At the DFT (PBE) level, MgPd2Sn [Fm-3m] shows a density of 8.59 g/cm³, an energy above competing phases of -44 meV/atom, a cohesive energy of 3.69 eV/atom and a states at Fermi level of 0.36 per eV per atom. At the r²SCAN+U level, BaMn2O8 [Fddd] (without spin polarization) shows a volume of 17 Å³/atom. At the r²SCAN+rVV10 level, RbNaPbSe2 [I-4m2] shows a density of 4.74 g/cm³, an energy above competing phases of 110 meV/atom and a cohesive energy of 3.04 eV/atom. According to DFT (PBE), Ba2Cr4SiAs3 [P4mm] has a magnetic moment of 0.0 μB/atom. According to r2SCAN meta-GGA, caesium aluminate (CsAlO2) [Fd-3m] has a density of 4.75 g/cm³, an energy above competing phases of -175 meV/atom and a cohesive energy of 5.26 eV/atom. At the r2SCAN meta-GGA level, LiScS2 [Cm] shows a density of 2.69 g/cm³, an energy above competing phases of 26 meV/atom and a cohesive energy of 4.88 eV/atom. According to r2SCAN meta-GGA, ZrTi2N [C2221] has a volume of 15 Å³/atom. At the r2SCAN meta-GGA level, Ti3Fe4Co8 [Pm-3m] shows a formation energy of -0.1 eV/atom.